MS2 run on barium lithium fluoride (LiBaF₃) in Pm3̄m, shear strain of +4.5% between the [110] and [001] directions finished: energy relative to the unstrained cell = 3.373 meV/atom, shear stress = 2.301 GPa
MACE-MPA-0 (machine-learned potential) run on HfTa₂WC₄ in R3m, ε_biax = -1% in the (0001) plane finished: energy relative to the unstrained cell = 4.357 meV/atom, mean in-plane stress, positive in tension = -6.293 GPa
MACE-MPA-0 (machine-learned potential) run on NiO in Fm-3m, -3% biaxial strain in the (110) plane finished: energy relative to the unstrained cell = 20.81 meV/atom, mean in-plane stress, positive in tension = -11.81 GPa
MACE-MPA-0+D3(BJ) (machine-learned potential) run on Al₄HfTiO₁₀ in Amm2, ε_biax = +1.2% in the (001) plane finished: energy relative to the unstrained cell = 3.424 meV/atom, mean in-plane stress, positive in tension = 4.181 GPa
Stillinger-Weber (force field) run on CdHg2Zn2S5 in Imm2, -0.75% biaxial strain in the (010) plane finished: energy relative to the unstrained cell = 0.964 meV/atom, mean in-plane stress, positive in tension = -0.898 GPa
DFT (PBEsol) run on Sr₂ZrTiO₆ in I4/m, +1% strain along the [001] axis, no transverse cell relaxation finished: energy relative to the unstrained cell = 1.371 meV/atom, uniaxial stress, positive in tension = 3.345 GPa
DFT (PBEsol) run on In₂GaAlO₆ in P6̄m2, +2% (0001) biaxial strain, out-of-plane dimension fixed finished: energy relative to the unstrained cell = 11.44 meV/atom, mean in-plane stress, positive in tension = 7.588 GPa
MACE-MPA-0+D3(BJ) (machine-learned potential) run on caesium silver indium chloride double perovskite, -1% uniaxial strain parallel to [111] finished: energy relative to the unstrained cell = 0.253 meV/atom, uniaxial stress, positive in tension = -0.282 GPa
PET-OMat-S (machine-learned potential) run on GaAl₃P₂As₂ in Pm, ε_biax = +1% in the (001) plane finished: energy relative to the unstrained cell = 2.106 meV/atom, mean in-plane stress, positive in tension = 1.510 GPa
DFT (PBE) run on LaScBiAlO6 in R3, -3.6% uniaxial strain along [1-100] finished: energy relative to the unstrained cell = 10.45 meV/atom, uniaxial stress, positive in tension = -6.768 GPa
GFN1-xTB (tight binding) run on In2Al2P3As in R3m, -3.6% biaxial strain in the (0001) plane finished: energy relative to the unstrained cell = 25.96 meV/atom, mean in-plane stress, positive in tension = -5.079 GPa
r²SCAN+D3(BJ)-ATM run on B2 MgLa, -3% (001) biaxial strain, out-of-plane dimension fixed (remark: doubtful) finished: energy relative to the unstrained cell = 13.79 meV/atom